Computed values

DFT (LDA) predicts that W_Ga in zinc-blende GaSb (F-43m, cubic) (site fraction 1/16) (remark: doubtful: a missing or small moment may come from starting with too little spin, or none) has a total magnetic moment per cell of 1.073 μ_B and a largest local magnetic moment (spin contribution) of 0.560 μ_B.

DFT-PBEsol gives Al substituting for Mg in Ca5Mg (P-6m2) (1 in 4) a substitution energy E_sub of -0.23 eV.

DFT-r2SCAN predicts that a (001) slab of triclinic CdHg2SeO6 (P-1, triclinic) (t_film = 13.9 Å) has an E_surf of 0.31 J/m².

DFT-PBEsol predicts that neutral O_i in rhombohedral IrO3 (R-3c, rhombohedral) (32 atoms per supercell) has an average DOS within approximately ±0.4 eV of the Fermi level of 0.542 states/eV per atom.

SevenNet-0 (machine-learned potential) predicts that orthorhombic Ca4MgTe4S (Immm, orthorhombic) has a compression modulus of 41 GPa.

DFT-HSE06 predicts that a neutral Ge vacancy (4-fold site) in Ca2AgZn4Ge3 (P-4m2) (30-atom cell) (remark: doubtful: the cell's symmetry or starting geometry may have kept it from a lower structure) has an average DOS within approximately ±0.4 eV of the Fermi level of 0.295 states/eV per atom.

OFR2 predicts that NbCo3Al2 (P4/mmm) has an average DOS within approximately ±0.4 eV of the Fermi level of 0.578 states/eV per atom.

DFT (LDA) gives neutral V_P (site 2 of 3) in rhombohedral Ga8P3As5 (R3m, rhombohedral) (pure-element reservoirs, 48-atom supercell) (remark: doubtful: it includes the strain energy of another functional's geometry) a formation enthalpy of 3.50 eV.

BEEF-vdW gives a (110) slab of tetragonal Zr5TaZn4 (P4/mmm, tetragonal) (t_film = 4.7 Å) (remark: doubtful: it includes the strain energy of another functional's geometry) an E_surf of 1.73 J/m².

DFT-PBEsol gives Fe_Pt in orthorhombic ScHfPt (Pnma, orthorhombic) (site fraction 1/8) a substitution energy E_sub of 2.23 eV.

DFT-r2SCAN predicts that a (100) slab of tetragonal NbFeNi2 (I4/mmm, tetragonal) (t_film = 3.6 Å) has a work function of 4.24 eV.

DFT-r2SCAN gives Sn2BiSbTe5 (Cm) a formation energy of -0.19 eV per atom.

DFT-PBEsol gives Si substituting for B in Ba2AgB2O6 (C2/m) (1 in 6) a substitution energy E_sub of 0.05 eV.

BEEF-vdW predicts that Sn_Sb (next to 4 Al) in orthorhombic In2Al3As3Sb2 (Imm2, orthorhombic) (site fraction 1/10) (remark: doubtful: it includes the strain energy of another functional's geometry) has a substitution energy E_sub of 1.24 eV.

DFT-r2SCAN predicts that a (110) slab of monoclinic Pd7In3 (C2/m, monoclinic) (t_film = 7.8 Å) has an E_surf of 1.47 J/m².

DFT-r2SCAN predicts that neutral V_As (site 3 of 3) in tetragonal Ca2Pt3CuAs4 (P-4m2, tetragonal) (30 atoms per supercell) has an average DOS within approximately ±0.4 eV of the Fermi level of 0.410 states/eV per atom.